Simulation summary

Within r²SCAN, Ni3Fe4 (No. 139) (-1.2% uniaxial strain along [001]) is found to have a mean atomic volume of 11 Å³ per atom. Within MACE-MPA-0 (machine-learned potential), PbInScCl6 (No. 149) (+1.5% uniaxial strain along [0001]) is found to have a mean atomic volume of 34 Å³ per atom.